First-principles data

| compound | space group | case | functional | lowest optical phonon at the zone centre (negative if imaginary) [cm⁻¹] |
|---|---|---|---|---|
| tetragonal Ni3Co3Cu2 | P-4m2, #115 | - | EAM (force field) | 145.4 |
| hcp Hf | - | -0.75% equibiaxial strain in (10-10) | PET-OMAD-S (machine-learned potential) | 75.83 |
| tetragonal TiBaO3 | P4mm, #99 | at a pressure of 2 GPa | PET-OMAD-S (machine-learned potential) | -107.9 |
| cubic Ru3Ta | Pm-3m, #221 | - | DFT-PBE | 116.8 |